Task: estimate the PET-OMAD-S (machine-learned potential) result for Cl1 Ga2 P1 [R-3m, #166].
Answer: elastic constant C11 83.93 GPa, elastic constant C12 45.64 GPa, elastic constant C13 38.26 GPa, elastic constant C33 86.43 GPa and elastic constant C44 -3.92 GPa

Q: What does PET-MAD-S 1.6 (machine-learned potential) give for C3 Hf2 Mo2 [R3m, #160]?
A: The elastic constant C11 is 378.3 GPa, the elastic constant C12 is 150.9 GPa, the elastic constant C13 is 141.8 GPa, the elastic constant C33 is 406.1 GPa and the elastic constant C44 is -25.52 GPa.

Task: estimate the PET-OMat-S (machine-learned potential) result for Cs1 Li1 N2 Sn1 [P-4m2, #115].
Answer: elastic constant C11 106.9 GPa, elastic constant C12 28.98 GPa, elastic constant C13 22.05 GPa, elastic constant C33 79.29 GPa and elastic constant C44 -5.21 GPa

Q: What does PET-OMat-S (machine-learned potential) give for Mn1 Te2 Zn1 [P-3m1, #164] (remark: not the ground state)?
A: The elastic constant C11 is 69.90 GPa, the elastic constant C12 is 41.85 GPa, the elastic constant C13 is 38.17 GPa, the elastic constant C33 is 64.84 GPa and the elastic constant C44 is 2.97 GPa.

Task: estimate the rVV10 result for Cd1 O2 Sn1 [P4mm, #99] (remark: doubtful: the cell is unstable against strain in DFT).
Answer: elastic constant C11 41.68 GPa, elastic constant C12 57.90 GPa, elastic constant C13 17.84 GPa, elastic constant C33 27.93 GPa and elastic constant C44 -13.89 GPa

Task: estimate the PET-OMat-S (machine-learned potential) result for Al6 As5 N1 [P3m1, #156] (remark: doubtful: the cell is unstable against strain in DFT).
Answer: elastic constant C11 1.55 GPa, elastic constant C12 172.6 GPa, elastic constant C13 37.60 GPa, elastic constant C33 161.1 GPa and elastic constant C44 22.61 GPa

Q: What does PET-OMat-S (machine-learned potential) give for Fe4 Ni1 [I4/mmm, #139]?
A: The elastic constant C11 is 299.2 GPa, the elastic constant C12 is 35.12 GPa, the elastic constant C13 is 119.6 GPa, the elastic constant C33 is 261.3 GPa and the elastic constant C44 is 58.19 GPa.

Task: estimate the PET-OMat-S (machine-learned potential) result for CuAl2 [I4/mmm] (on the lattice of RuAl2).
Answer: elastic constant C11 78.57 GPa, elastic constant C12 121.4 GPa, elastic constant C13 126.6 GPa, elastic constant C33 107.7 GPa and elastic constant C44 38.01 GPa

Task: estimate the GGA-PBEsol result for c-zirconia (remark: doubtful).
Answer: elastic constant C11 548.7 GPa
As measured, it has a C11 of 410 GPa (cubic, single crystal, Y2O3-stabilised, 4-20 wt% Y2O3).

Task: estimate the MACE-MPA-0 (machine-learned potential) result for NiTi2 [Fm-3m].
Answer: elastic constant C11 140.1 GPa, elastic constant C12 90.41 GPa and elastic constant C44 -0.16 GPa

Task: estimate the PET-OMat-S (machine-learned potential) result for Ge1 Ti1 [F-43m, #216] (remark: doubtful: the cell is unstable against strain in DFT).
Answer: elastic constant C11 55.49 GPa, elastic constant C12 62.21 GPa and elastic constant C44 -8.94 GPa

Q: What does SevenNet-0 (machine-learned potential) give for copper hydride [P63mc, #186]?
A: The elastic constant C11 is 107.4 GPa, the elastic constant C12 is 113.8 GPa, the elastic constant C13 is 132.4 GPa, the elastic constant C33 is 31.17 GPa and the elastic constant C44 is 3.27 GPa.

Q: What does PET-MAD-S 1.6 (machine-learned potential) give for indium suboxide [Pn-3m, #224]?
A: The elastic constant C11 is 89.52 GPa, the elastic constant C12 is 57.09 GPa and the elastic constant C44 is -1.17 GPa.

Q: What does SevenNet-0 (machine-learned potential) give for calcium [Im-3m, #229]?
A: The elastic constant C11 is 15.37 GPa, the elastic constant C12 is 18.91 GPa and the elastic constant C44 is 11.92 GPa.

Task: estimate the PET-OMat-S (machine-learned potential) result for Co3 Cu3 Sn2 [R3m, #160].
Answer: elastic constant C11 173.6 GPa, elastic constant C12 121.5 GPa, elastic constant C13 93.17 GPa, elastic constant C33 206.0 GPa and elastic constant C44 3.08 GPa

Q: What does GGA-PBEsol give for cubic Ag2O [Pn-3m] (remark: doubtful)?
A: The elastic constant C11 is 86.77 GPa, the elastic constant C12 is 87.17 GPa and the elastic constant C44 is -4.22 GPa.

Q: What does PET-OMAD-S (machine-learned potential) give for Ag2 Mg3 P2 S1 [P4/mmm, #123]?
A: The elastic constant C11 is 119.4 GPa, the elastic constant C12 is 55.37 GPa, the elastic constant C13 is 57.68 GPa, the elastic constant C33 is 133.8 GPa and the elastic constant C44 is -8.65 GPa.

Task: estimate the MACE-MPA-0 (machine-learned potential) result for lanthanum aluminate [P3m1, #156] (remark: doubtful: the cell is unstable against strain in DFT).
Answer: elastic constant C11 146.2 GPa, elastic constant C12 106.6 GPa, elastic constant C13 28.78 GPa, elastic constant C33 24.29 GPa and elastic constant C44 31.82 GPa

Q: What does GFN1-xTB (tight binding) give for Au1 Pt7 [Fm-3m, #225]?
A: The elastic constant C11 is 187.2 GPa, the elastic constant C12 is 190.4 GPa and the elastic constant C44 is -16.98 GPa.

Q: What does LDA give for beta-NiZn [Pm-3m, #221] (remark: doubtful: the cell is unstable against strain in DFT)?
A: The elastic constant C11 is 216.5 GPa, the elastic constant C12 is 218.2 GPa and the elastic constant C44 is 140.6 GPa.

Task: estimate the PET-OMat-S (machine-learned potential) result for Cu1 H3 Zn1 [Pm-3m, #221] (remark: doubtful: the cell is unstable against strain in DFT).
Answer: elastic constant C11 73.77 GPa, elastic constant C12 70.52 GPa and elastic constant C44 -36.50 GPa

Task: estimate the PET-OMat-S (machine-learned potential) result for C1 Si1 Sn1 Ti1 [P3m1, #156].
Answer: elastic constant C11 106.9 GPa, elastic constant C12 48.38 GPa, elastic constant C13 61.51 GPa, elastic constant C33 239.9 GPa and elastic constant C44 -83.84 GPa

Task: estimate the MACE-MPA-0 (machine-learned potential) result for In1 Pb1 Si1 [P63/mmc, #194].
Answer: elastic constant C11 49.33 GPa, elastic constant C12 53.46 GPa, elastic constant C13 32.99 GPa, elastic constant C33 67.60 GPa and elastic constant C44 6.65 GPa

Task: estimate the PET-OMat-S (machine-learned potential) result for ScHg3C [Pm-3m].
Answer: elastic constant C11 43.53 GPa, elastic constant C12 65.49 GPa and elastic constant C44 7.66 GPa

Q: What does MACE-MPA-0 (machine-learned potential) give for iron palladium [Pm-3m, #221] (remark: not the ground state)?
A: The elastic constant C11 is 97.24 GPa, the elastic constant C12 is 172.5 GPa and the elastic constant C44 is 92.27 GPa.

Q: What does r2SCAN+rVV10 give for Hg1 I4 Pb1 [R-3m, #166] (remark: doubtful: the cell is unstable against strain in DFT)?
A: The elastic constant C11 is 13.63 GPa, the elastic constant C12 is 33.05 GPa, the elastic constant C13 is 9.41 GPa, the elastic constant C33 is 21.49 GPa and the elastic constant C44 is -0.59 GPa.

Q: What does EAM (force field) give for CoCuAl2 [P4/mmm]?
A: The elastic constant C11 is 135.5 GPa, the elastic constant C12 is 12.23 GPa, the elastic constant C13 is 79.58 GPa, the elastic constant C33 is 100.2 GPa and the elastic constant C44 is 62.50 GPa.

Task: estimate the SevenNet-0 (machine-learned potential) result for Ag1 Ge2 O6 Tl1 [R-3, #148].
Answer: elastic constant C11 211.3 GPa, elastic constant C12 97.41 GPa, elastic constant C13 29.79 GPa, elastic constant C33 84.03 GPa and elastic constant C44 -2.75 GPa

Q: What does MACE-MPA-0 (machine-learned potential) give for bcc ruthenium (remark: doubtful: the cell is unstable against strain in DFT)?
A: The elastic constant C11 is 16.38 GPa, the elastic constant C12 is 347.1 GPa and the elastic constant C44 is 150.7 GPa.

Task: estimate the MACE-MPA-0 (machine-learned potential) result for Nb1 O8 P2 Ta1 [I-4m2, #119].
Answer: elastic constant C11 240.6 GPa, elastic constant C12 60.03 GPa, elastic constant C13 127.2 GPa, elastic constant C33 304.0 GPa and elastic constant C44 26.44 GPa

Task: estimate the GGA-PBE result for titanium dioxide [P42/nmc, #137] (remark: doubtful: the cell is unstable against strain in DFT).
Answer: elastic constant C11 201.7 GPa, elastic constant C12 366.7 GPa, elastic constant C13 67.69 GPa, elastic constant C33 151.4 GPa and elastic constant C44 -136.1 GPa

Task: estimate the PET-OMat-S (machine-learned potential) result for GaAl2N2Sb [P3m1] (remark: doubtful: the cell is unstable against strain in DFT).
Answer: elastic constant C11 181.9 GPa, elastic constant C12 93.73 GPa, elastic constant C13 19.77 GPa, elastic constant C33 177.0 GPa and elastic constant C44 -35.29 GPa